The N_O defect in zircon-type ZrSiO4 (charge 0, spin 1/2, about Cs symmetry, nucleus: O with 1 Si at 1.63 Å and 2 Zr at 2.13 to 2.29 Å, 2.83 Å from the atom with the most spin, mean of 2 alike) was studied in DD-PBE0 on HSE06 geometries (remark: the sign means little, as η is near 1), where its quadrupole coupling eQVzz/h of ¹⁷O equals -2.67 MHz.
NHN(ads) → N2(ads) + H(ads) on the Mo(111) surface was studied in RPBE//rev-vdW-DF2 (remark: not checked against measurements), where its reaction energy (each species adsorbed separately) equals -0.56 eV.
Within optB88-vdW//r2SCAN+rVV10, the reaction [C6H4N3]* + Ru(EtCp)2 → EtCp* + [C6H4N3]Ru(EtCp) (Ru(EtCp)2 = bis(ethylcyclopentadienyl)ruthenium) at a full inhibitor layer of benzotriazole (bound by benzotriazole + NH2* → C6H4N3* + NH3; 3.4 per nm²), less one molecule per cell, on a-Si3N4 surface bearing 4.3 NH2 groups and 4.3 NH groups per nm² (surface cell area 1.16 nm²) (remark: not checked against measurements; from a constrained structure, not a true saddle; its edge-sharing tetrahedra may be unusually reactive; one patch of a glass that a learned potential made; the slab has a lower form) is found to have a transition-state energy (relative to the separated reactants) of 4.01 eV and an activation barrier (from the adsorbed state) of 5.39 eV.
Within HSE06 on r2SCAN geometries, an H atom (neighbours Zn at 1.76 Å (which has 4 O); nearest O at 2.49 and 2.56 Å) with the most spin in its sphere at interstitial H (charge 0; as H on metal; nearest metals Zn at 1.8 Å, In at 2.7 Å, In at 3.0 Å, Zn at 3.4 Å and Zn at 3.5 Å) in low-density amorphous InGaZnO4 (5.24 g/cm³) (remark: a learned potential made the glass; this form is never the stable one in HSE06) is found to have an isotropic ¹H hyperfine coupling of 1150 MHz, a principal ¹H hyperfine value (smallest in size) of 1147 MHz, a principal ¹H hyperfine value (middle in size) of 1150 MHz and a principal ¹H hyperfine value (largest in size) of 1153 MHz.
Pt5AgSi (P4/mmm) ((100) top surface, current in that plane and perpendicular to [010], single crystal with fully diffuse surfaces) was studied in r2SCAN + a Boltzmann size-effect model (remark: not checked against measurements; its bulk resistivity comes from a calculation that missed its lab check), where its thin-film resistivity at 295 K (5 nm thick) equals 22.4 μΩ cm, its thin-film resistivity at 295 K (10 nm thick) equals 18.9 μΩ cm and its thin-film resistivity at 295 K (20 nm thick) equals 17.0 μΩ cm.
Nb3B4 (niobium boride) (Immm) (r2SCAN-relaxed structure, a < b < c) was studied in HSE06, where its mean Fermi velocity equals 8.18 ×10⁵ m/s.
a pair of neutral Mn atoms in vacuum (lowest state found, referenced to the free atoms) was studied in scalar-relativistic r2SCAN (remark: not checked against measurements), where its interaction energy (0.5 Å apart) equals 1074.1 eV, its interaction energy (0.6 Å apart) equals 536.5 eV, its interaction energy (0.7 Å apart) equals 284.7 eV, its interaction energy (0.8 Å apart) equals 160.0 eV, its interaction energy (0.9 Å apart) equals 92.01 eV and its interaction energy (1 Å apart) equals 52.59 eV.
one W atom filling a single Si vacancy 5.0 Å beneath the Ni/Si-terminated (010) facet of NiSi (indices refer to a cell with b < a < c) was studied in r2SCAN+rVV10 on rescaled rev-vdW-DF2 geometries (remark: the same calculation in rev-vdW-DF2 missed its lab check on pure metals), where its substitution energy (W taken from solid W, Si returned to solid Si) equals 3.42 eV.
gaseous Sc(MeCp)3 (name: tris(methylcyclopentadienyl)scandium) was studied in ωB97M-V//ωB97X-D3(BJ), where its C 2p share of the orbital emptied by vertical ionization equals 98 % and its root-mean-square radius of the orbital emptied by vertical ionization equals 2.8 Å.
Within LDA, tetragonal (P42/nmc) HfO2 with La on 12.5% of the cation sites, Ge on 6.25% of the cation sites and compensating vacancies on 3.12% of the O sites (stress-free, one quasi-random Hf26La4Ge2O62 cell) (remark: not checked against measurements; the tetragonal cell is distorted, and is tetragonal only on average) is found to have a shortest edge of the pseudocubic cell of 5.080 Å, a middle edge of the pseudocubic cell of 5.097 Å and a longest edge of the pseudocubic cell of 5.124 Å.
a •N≡Ga2Al center near the Si3N4 interface with polar Al0.25Ga0.75N surfaces (0.9 Å into the Al0.25Ga0.75N from interface 2, the N face, (000-1), of Al0.25Ga0.75N against Si3N4, total charge 0, reaction: N• + H2 → N-H + H) was studied in RPBE + transition-state theory with a kT/h prefactor (remark: one path at one site in one model; the released atom ends up bonded, not free; not checked against measurements), where its log10 of the zero-point-corrected forward rate per second (at 125 °C) equals 11.0, its log10 of the zero-point-corrected forward rate per second (at 400 °C) equals 12.0, its log10 of the zero-point-corrected reverse rate per second (at 125 °C) equals 4.8 and its log10 of the zero-point-corrected reverse rate per second (at 400 °C) equals 8.3.
the gas-phase reaction ZnCl(NEtMe) → ZnHCl + MeN=CHMe was studied in transition-state theory on r2SCAN-D4//PBE0-D3(BJ) (remark: not checked against measurements), where its log10 of the high-pressure rate constant in s⁻¹ (200 °C) equals -4.9, its log10 of the high-pressure rate constant in s⁻¹ (300 °C) equals -1.6 and its log10 of the high-pressure rate constant in s⁻¹ (400 °C) equals 0.6.
Within LC-ωPBE-D3(BJ)/SMD//B3LYP-D4, the aqueous cleavage of the Si-H bond of Si(GeH3)(OH)2-H (a cluster model of SiGe) by F⁻ (3 further explicit waters, etchant at 1 mol/L, associative path) (remark: this method missed its lab check; the change with temperature is unreliable) is found to have a log10 of the Eyring rate per bond in s⁻¹ (80 °C, 1 mol/L of etchant) of -0.7.
Within scalar-relativistic MP2, the P–Bi pair (neutral atoms, isolated) (lowest electronic state obtained, classical binary collision, repulsive part of the potential only, energy in the centre-of-mass frame) (remark: not checked against measurements) is found to have a momentum-transfer cross section (at 100 eV) of 4.52 Å², a momentum-transfer cross section (at 300 eV) of 2.75 Å² and a momentum-transfer cross section (at 1000 eV) of 1.47 Å².
Within r2SCAN-D4//ωB97X-D3(BJ), the Mo(C2H5)Cl4···Zn(C2H5)Cl product complex formed by gas-phase ligand exchange between MoCl5 and Zn(C2H5)2 (spin multiplicity 2) (remark: not checked against measurements) is found to have an enthalpy at 298 K relative to the separated reactants of -162.4 kJ/mol.
the reaction Ir(cod)(Cp)* + O* → Ir(cod)* + cyclo[CH(O)CHCHCHCH]* on Ir(211) (cod: 1,5-cyclooctadiene) was studied in r2SCAN+rVV10//rev-vdW-DF2 (remark: the same calculation in rev-vdW-DF2 missed its lab check; the path may rise further; a much lower path may exist; only an estimate, as no saddle converged), where its activation barrier from the separately adsorbed reactants equals 1.69 eV.
H interstitial near the amorphous SiO2/amorphous InGaZnO4 interface (5.3 Å inside a-InGaZnO4 from interface 1, coordinated by 1 O (q = +1) or 1 Ga (q = -1)) was studied in r2SCAN (remark: one site in one model; one charge is only metastable; the glass itself may hold the carrier; the same calculation in HSE06 missed its lab check), where its transition level above valence band of amorphous InGaZnO4 (+1/-1) equals 2.51 eV.
An O atom (bonded to 4 In; 3.01 Å from the defect) at interstitial H (charge +1; as a hydroxyl; nearest metals In at 2.6 Å, In at 2.6 Å, In at 2.7 Å, In at 3.1 Å and In at 3.3 Å) in In2O3 (amorphous) was studied in LAK on r2SCAN geometries (remark: such values missed their lab check; a learned potential made the glass), where its quadrupole coupling C_Q of ¹⁷O equals -3.02 MHz.
Within r2SCAN+rVV10, the reaction OH(surface) + HBr(g) → Br(surface) + H2O(g) on hydroxylated (010) face of beta-Ga2O3, originally bearing 5.8 terminal and 5.8 bridging OH per square nanometer, of which 5.8 per square nanometer are replaced by bromine (1.37 nm² supercell) (remark: not checked against measurements) is found to have a mean reaction energy (from zero up to this coverage) of -0.47 eV and a mean reaction energy (from 2.9 per nm² up to this coverage) of -0.26 eV.
A surface Al atom (bonded to 6 Ni and 4 Al, and to O of the adsorbate; 0.1 Å above the adsorbate-free surface's top heavy atom; one of 2 alike) beside intact adsorbed Cr(CO)6 on bare NiAl(110) surface (1.08 nm⁻² coverage) was studied in r2SCAN ΔSCF on r2SCAN+rVV10 geometries (remark: its lab check passed, but had no case like this; its calibration, in a metal, may not carry over; at best metastable, as a reacted form is lower), where its core-level Al 2p3/2 binding energy (from the Fermi level, calibrated to one measured line) equals 73.02 eV.
the reaction CH3NC(CH3)NCH2* → CH3NC(CH3)NCH* + H* on Ru/Si-terminated CsCl-type RuSi(110) was studied in harmonic transition-state theory on rev-vdW-DF2 (remark: this method missed its lab check on barriers), where its log10 of the forward rate constant in s⁻¹ (200 °C) equals 6.3, its log10 of the forward rate constant in s⁻¹ (300 °C) equals 7.5, its log10 of the forward rate constant in s⁻¹ (400 °C) equals 8.3, its log10 of the backward rate constant in s⁻¹ (300 °C, per site at unit coverages) equals 9.7 and its log10 of the reaction probability per collision from the gas (300 °C) equals 0.0.
Within PBEsol, polar o-phase (Pca21) HfO2 containing uncompensated O vacancies at a site concentration of 3.12% (-2% biaxially strained (001) film, modeled with a cell of Hf32O62) (remark: not checked against measurements) is found to have a lattice constant a of 5.123 Å, a lattice constant b of 4.914 Å and a lattice constant c of 5.094 Å.
rutile TiO2 with 3 Te for Ti in 8 formula units (one quasi-random cell, stress-free, space group C2, the ideal rutile cell's axes a ≤ b) was studied in LDA (remark: the same calculation in r2SCAN+rVV10 missed its lab check; the cell is polar, so this may be a frozen ferroelectric's response; undoped rutile TiO2 comes out much too soft), where its soft-mode frequency along a equals 144 cm-1, its soft-mode frequency along b equals 144 cm-1, its soft-mode frequency along c equals 166 cm-1, its soft-mode share of the ionic permittivity along a equals 0.18, its soft-mode share of the ionic permittivity along b equals 0.18 and its soft-mode share of the ionic permittivity along c equals 0.48.
Within RPBE//rev-vdW-DF2, surface-bound HCO on aluminum-terminated RuAl(100) (remark: the same calculation in rev-vdW-DF2 missed its lab check) is found to have a formation energy (against CH4(g), H2O(g) and H2(g)) of 1.84 eV.